DFT results

When Ca on Y's site in orthorhombic YF3 (Pnma) is calculated with DD-RSH-CAM, the distance from the Ca atom to its nearest neighbour, F (charge +1) is 2.24 Å, the displacement of the Ca atom from the lattice site (charge +1) is 0.44 Å, the distance from the Ca atom to its nearest neighbour, F (charge 0) is 2.27 Å, the displacement of the Ca atom from the lattice site (charge 0) is 0.15 Å, the distance from the Ca atom to its nearest neighbour, F (charge -1) is 2.36 Å and the displacement of the Ca atom from the lattice site (charge -1) is 0.06 Å.